## trigonal Cd5ZnSe3Te3 [P3m1, no. 156]
PET-MAD-S 1.6+D3(BJ) (machine-learned potential) results
bulk modulus B_0: 45 GPa

## Pt3Pd3Ag3CdIn2 [Cmm2]
GGA-PBEsol results
bulk modulus B_0: 162 GPa

## monoclinic SrMgYWO6 [Cm, no. 8]
GGA-PBEsol results
bulk modulus B_0: 153 GPa

## pyrite-type PtP2
PET-OMAD-S (machine-learned potential) results
bulk modulus B_0: 171 GPa

## orthorhombic Sc3Zr [Cmmm, no. 65]
GGA-PBEsol results
bulk modulus B_0: 65 GPa

## cubic PdRhIn2 [Fm-3m, no. 225]
r2SCAN meta-GGA results
bulk modulus B_0: 152 GPa

## rhombohedral Pb8S3Se4Te [R3m, no. 160]
GGA-PBEsol results
bulk modulus B_0: 55 GPa

## monoclinic Mg3CdRh4Ge2 [Cm, no. 8]
GGA-PBEsol results
bulk modulus B_0: 113 GPa